Calculations on Sr2MnGaTe5 [Cmc21] with r2SCAN+rVV10 yield a ⟨V_Bader⟩(Sr) of 20.8 Å³, a ⟨V_Bader⟩(Mn) of 14.6 Å³, a ⟨V_Bader⟩(Ga) of 17.3 Å³ and a ⟨V_Bader⟩(Te) of 42.7 Å³. Calculations on AgPd2W [P4/mmm] with DFT (r2SCAN) yield a ⟨V_Bader⟩(W) of 14.2 Å³, a ⟨V_Bader⟩(Pd) of 15.9 Å³ and a ⟨V_Bader⟩(Ag) of 16.1 Å³. With DFT (r2SCAN), we obtain for AlCu8 [I4/mmm] a ⟨V_Bader⟩(Cu) of 12.3 Å³ and a ⟨V_Bader⟩(Al) of 6.9 Å³. With DFT (r2SCAN), we obtain for AgAuZr [Imm2] a ⟨V_Bader⟩(Zr) of 14.5 Å³, a ⟨V_Bader⟩(Ag) of 18.9 Å³ and a ⟨V_Bader⟩(Au) of 22.6 Å³.